Calculated properties

With PBE0-1/3, we obtain for ordered PbS₀.₈Se₀.₂ [C2/m, no. 12] a theoretical smallest direct gap of 1.626 eV.